compound	symmetry	theory	volume [Å³/atom]
Ba4YPt3O12	C2/m	r²SCAN	15.1